compound; functional; remark; topmost occupied level with respect to the bulk VBM [eV]; lowest unoccupied level relative to the bulk CBM [eV]
the Σ9 (771)/(-5-57)[1-10] asymmetric tilt grain boundary in rock-salt MgO; DFT-PBEsol; "from thin grains and few k-points, so it can be tenths of an eV off; the two grains' band edges are offset, which narrows the gap"; 0.96; -0.93